{"compound": "NaAu", "space_group": "Fd-3m", "system": "on the lattice of NaIn", "method": "DFT-PBE", "N(E) within ~0.2 eV of EF [states/eV per atom]": 0.350, "mean Fermi velocity ⟨vF⟩ [10⁵ m/s]": 6.498}
{"compound": "Zn3HgS4", "space_group": "P-43m", "method": "Stillinger-Weber (force field)", "ΔH_mix relative to ZnS (F4̄3m) and HgS (F4̄3m) [meV/atom]": 9.134}
{"compound": "In2AlP2As", "space_group": "I-4m2", "method": "DFT-PBEsol", "ΔHf [eV/atom]": -0.30}
{"compound": "AlAs₂In₂Sb", "space_group": "I4̄m2", "method": "MACE-MPA-0 (machine-learned potential)", "C44 [GPa]": 32.36, "Poisson's ratio (Voigt–Reuss–Hill average)": 0.314, "estimated Vickers hardness (empirical correlation) [GPa]": 3.415, "polycrystalline P-wave velocity [km/s]": 4.089, "aggregate shear-wave velocity VS [km/s]": 2.129, "Debye temperature ΘD from the average sound velocity [K]": 230.1}
{"compound": "AlCuNbRh", "space_group": "P4mm", "method": "DFT-PBEsol", "remark": "without LO-TO splitting", "highest-frequency Γ mode without LO–TO splitting [cm^-1]": 320}
{"compound": "zinc-blende SeZn", "space_group": "F4̄3m", "method": "DFT-PBEsol", "incompressibility [GPa]": 65, "experiment": "bulk modulus 61.8 GPa"}
{"compound": "TaIrNiAl", "space_group": "P4mm", "method": "DFT (LDA)", "N(E) within ~0.2 eV of EF [states/eV per atom]": 0.547, "mean Fermi velocity ⟨vF⟩ [10⁵ m/s]": 4.933}
{"compound": "CaF2-type Al₂Pt", "system": "+1.5% biaxial strain in the (110) plane", "method": "DFT-r2SCAN", "N(E) within ~0.2 eV of EF [states/eV per atom]": 0.378, "mean Fermi velocity ⟨vF⟩ [10⁵ m/s]": 10.24, "average of the two in-plane principal stresses (tension taken as positive) [GPa]": 2.427}
{"compound": "AsFeS", "space_group": "P2₁/c", "method": "DFT-PBEsol", "computed electronic band gap [eV]": 0.76, "experiment": "band gap 0.78 eV"}
{"compound": "D022 Al₃Nb", "system": "+1% uniaxial strain along [110]", "method": "DFT-PBEsol", "N(E) within ~0.2 eV of EF [states/eV per atom]": 0.134, "ħω_p (directional average) [eV]": 1.661, "direction-averaged resistivity scaling figure of merit (ρ0λ) [10⁻¹⁶ Ω m²]": 68.93, "E(ε) − E(0) [meV/atom]": 1.484, "stress along the uniaxial loading direction (positive for tension) [GPa]": 2.988}
{"compound": "B2 AlIr", "system": "at 4 GPa", "method": "DFT-r2SCAN", "ħω_p (directional average) [eV]": 4.356, "direction-averaged resistivity scaling figure of merit (ρ0λ) [10⁻¹⁶ Ω m²]": 24.23}
{"compound": "LaPb₂Sn", "space_group": "P4/mmm", "method": "DFT-PBEsol", "N(E) within ~0.4 eV of EF [states/eV per atom]": 0.592, "Voigt–Reuss–Hill shear modulus [GPa]": 26.33, "Young's modulus E in the Hill approximation [GPa]": 68.56, "highest zone-center phonon frequency of the computed cell [cm^-1]": 128.9, "ΔH_mix relative to LaPb₃ (Pm3̄m) and LaSn₃ (Pm3̄m) [meV/atom]": 7.270, "Poisson's ratio (Voigt–Reuss–Hill average)": 0.302}